formula	space group	case	measured	method	remark	result
MgIn6Sn2(11-20) surface	No. 164	slab thickness = 10.3 Å	-	DFT-HSE06	doubtful: it includes the strain energy of another functional's geometry	surface energy 0.34 J/m²
PbAl2ZrO6	P-3m1	(10-10) surface, 9.0 Å film	-	DFT-HSE06	-	electron affinity 2.19 eV
Y3NiZn2Al3(10-10) surface	No. 189	slab thickness = 18.0 Å	-	HISS	doubtful: it includes the strain energy of another functional's geometry	surface energy 1.38 J/m²
IrBi2(001) surface	No. 12	slab thickness = 17.5 Å	-	vdW-DF-C09	doubtful: it includes the strain energy of another functional's geometry	surface energy 0.88 J/m²
NiPt	No. 156	-	NiPt (disordered, Fm-3m): saturation moment per atom 0.25 μB (disordered, vibrating sample magnetometer)	DFT (LDA)	-	net magnetic moment 0.48 μB per atom
CdHg2Zn2Se5	R3m	-	-	SOGGA	doubtful: it includes the strain energy of another functional's geometry	formation energy -0.39 eV per atom
SrCaNI	P-6m2	neutral N vacancy, 32-atom cell	-	DFT-PBEsol	doubtful	net spin moment of the cell 0.333 μB; largest spin moment on one atom 0.017 μB
Cs4Au2AsP	Amm2	-	-	DFT (LDA)	-	volume 32.4 Å³ per atom
Co2S25	No. 1	middle pair	-	DFT-HSE06	doubtful	calculated widest gap near the Fermi level 1.101 eV
BaMgBiF(100) surface	No. 129	slab thickness = 9.3 Å	-	DFT-HSE06	-	electron affinity 2.19 eV
In2GaP2As	No. 164	Sn_{As} defect, sublattice concentration 1/4	-	DFT-HSE06	-	density of states within about 0.4 eV of the Fermi level 0.326 states/eV per atom
NaTlO2	I41/amd	(101) surface, 8.5 Å film	-	DFT-HSE06	-	calculated band gap 2.13 eV
CoCu3	P-6m2	(11-20) surface, 3.7 Å film	-	DFT-r2SCAN	-	net magnetic moment 0.46 μB per atom
Pb3Sn2Se5(100) surface	No. 71	slab thickness = 8.5 Å	-	DFT-HSE06	-	calculated smallest direct gap 1.533 eV
Lu3Pd4	No. 148	Cu_{Pd} defect (site 2 of 3), sublattice concentration 1/16	-	BEEF-vdW	-	substitution energy 1.26 eV
PdPt3Si4	Pm	-	-	MACE-MPA-0 (machine-learned potential)	-	shear modulus (Hill average) 65.81 GPa; Young's modulus (Hill average) 175.9 GPa; highest zone-centre vibration of the computed cell 362.2 cm⁻¹; energy of mixing from PtSi and PdSi in the Pnma structure -3.726 meV/atom; Poisson's ratio (Hill average) 0.336; longitudinal speed of sound in a polycrystal 4.908 km/s
CsRb2IrO4	No. 119	O_{i}⁰ defect, vs. pure elements, 32 atoms/cell	-	DFT-HSE06	doubtful: it includes the strain energy of another functional's geometry	formation energy 0.06 eV
Ca2Rh4InGa3	No. 21	-	-	DFT-HSE06	-	density of states within about 0.4 eV of the Fermi level 0.319 states/eV per atom
La3Cu3Sb4	No. 220	Y_{La} defect, sublattice concentration 1/12	-	DFT-r2SCAN	-	lattice constant a 9.864 Å; mean distance from the doped site to its 12 nearest neighbours 3.241 Å; change in volume per atom -0.744 %
CrPS3Te	-	Zn_{Cr} defect in a sheet, sublattice concentration 1/6	-	HISS	-	ionization potential 6.88 eV
ZnAlSbTe	R3m	(11-20) surface, 8.7 Å film	-	DFT-HSE06	-	ionization potential 5.48 eV
FeCu4Se3S	Cm	-	-	DFT-PBEsol	-	density of states within about 0.4 eV of the Fermi level 0.428 states/eV per atom; spin polarisation near the Fermi level 27.41 %; largest spin moment on one atom 2.950 μB; energy of mixing from FeCu4S4 and FeCu4Se4 in the I-42m structure 0.410 meV/atom
TaCu2	P6/mmm	(11-20) surface, 4.2 Å film	-	r2SCAN+SOC	-	work function 4.66 eV
VB3(11-20) surface	No. 166	slab thickness = 5.8 Å	-	DFT (LDA)	-	density of states within about 0.2 eV of the Fermi level 0.338 states/eV per atom